First-principles data

formula	space group	functional	highest polar longitudinal frequency [cm-1]
AgAlSe2	P42/m	r2SCAN and r2SCAN+rVV10	384
szmikite (MnSO₄·H₂O)	-	r2SCAN+U and HSE06	3426
Sr₂CuB₂O₆	P2₁/c	r2SCAN and HSE06	1395
strontium yttrium aluminum oxide (SrYAl₃O₇)	Cmm2	r2SCAN meta-GGA	976
Co(VO)₂(PO₄)₂·4H₂O	P1̄	r2SCAN+U and HSE06	3598
BaMgCo2F8	P-1	r2SCAN+U and HSE06	559
yttrium scandium vanadium oxide (Y₂ScVO₆)	R3	r2SCAN+U and HSE06	704
Ca₂PN₃	Cmce	r2SCAN meta-GGA	1111
RbBe₂BO₃F₂	R3̄c	r2SCAN meta-GGA	1398
lanthanum rhenium oxide (La₂ReO₅)	I4/m	r2SCAN meta-GGA	693
barium yttrium palladium oxide (BaY₂PdO₅)	P4/mbm	r2SCAN meta-GGA	710
Y2As4O9	P-1	r2SCAN meta-GGA	857
SnSO4	Pnma	r2SCAN and r2SCAN+rVV10	1245
Mo₃WSe₄S₄	P3m1	r2SCAN and r2SCAN+rVV10	462
Sr3Pd2O6	C2/c	r2SCAN meta-GGA	617
MnBa₂Si₂O₇	P4̄2₁m	r2SCAN+U and HSE06	1049